- Zr3ON [R-3], (0001) surface: DFT-r2SCAN surface energy 1.8 J/m2